Simulation summary

With DFT-PBE, we obtain for tin carbide (10-10) (P6_3mc, hexagonal) (9.2 Å film, hydrogen-capped) a VBM depth below vacuum of 4.5 eV. Calculations on AlGaNP (R3m, rhombohedral) with DFT (r2SCAN) yield a V/N of 15 Å3/atom. With DFT-PBEsol, we obtain for NiCo2Fe3 (P4/mmm, tetragonal) (remark: doubtful: it includes the strain energy of another functional's geometry) a formation energy of 0.0 eV atom⁻¹. With DFT-PBEsol, we obtain for VNb4S8 (P6_3/mmc, hexagonal) a largest local magnetic moment (spin contribution) of 1.397 Bohr magnetons.